Computed values

With B3LYP-D4/C-PCM, we obtain for the fourth transition structure for aqueous-phase cleavage of Si-N in Si(NH₂)₂(OH)-NHSiH₃ by HF₂⁻ ion, as a cluster model of silicon nitride (4 further explicit waters, etchant at 1 mol/L, associative path; at this point: Si-N breaks) an internuclear distance of the scissile Si–N bond to the leaving group of 2.474 Å and an imaginary frequency magnitude of 122 cm^-1.
Calculations on the fourth transition state in the aqueous cleavage of the Si-N bond of Si(OSiH3)2(NH2)-NHSiH3 (a cluster model of silicon oxynitride) by HF with HCl (3 further explicit waters, etchant at 1 mol/L, its parts already together, associative path; at this point: Si-N breaks) with B3LYP-D4/C-PCM yield an internuclear distance of the scissile Si–N bond to the leaving group of 3.322 Å and an imaginary frequency magnitude of 33 cm^-1.
With B3LYP-D4/C-PCM, we obtain for the intermediate in the aqueous cleavage of the Si-N bond of Si(OH)3-NHSi(NH2)3 (a cluster model of silicon nitride) by HF2⁻ (3 further explicit waters, etchant at 1 mol/L, associative path; at this point: adduct) an internuclear distance of the scissile Si–N bond to the leaving group of 2.006 Å, an internuclear separation R(Si–F) of the new bond of 1.713 Å and an angle θ between the newly formed bond and the bond to the leaving group (LG) of 176 deg.
With B3LYP-D4/C-PCM, we obtain for TS1 for Si–N cleavage by HF in the SiCN cluster model SiF₃-N(CH₃)SiH₃ in aqueous solution (3 further explicit waters, etchant at 1 mol/L, associative path; at this point: Si-F forms and H transfer) an internuclear distance of the scissile Si–N bond to the leaving group of 1.682 Å, an imaginary frequency magnitude of 159 cm^-1, a forming Si–F bond distance of 2.424 Å and an angle θ between the incipient bond and the bond to the leaving group (LG) of 81 deg.
With ωB97X-D3(BJ), we obtain for the gas-phase protolysis SiH(N(CH3)2)3 + HI → SiHI(N(CH3)2)2 + HN(CH3)2 a first reactant's reacting Si–N bond length of 1.72 Å, a Mayer bond index for the Si-N bond that reacts in the first reactant of 1.14, a Hirshfeld partial charge on the Si atom of the first reactant of 0.41 e, a H–I bond length (reacting bond, second reactant) of 1.61 Å and a Mayer bond order of the reacting H-I bond in the second reactant of 0.99.
With B3LYP-D4/C-PCM, we obtain for the second intermediate in the aqueous cleavage of the Si-N bond of Si(NH2)2(OH)-NHSiH3 (a cluster model of silicon nitride) by F⁻ (4 further explicit waters, etchant at 1 mol/L, associative path; at this point: adduct) an internuclear distance of the scissile Si–N bond to the leaving group of 2.105 Å, an internuclear separation R(Si–F) of the new bond of 1.712 Å and an angle θ between the newly formed bond and the bond to the leaving group (LG) of 178 deg.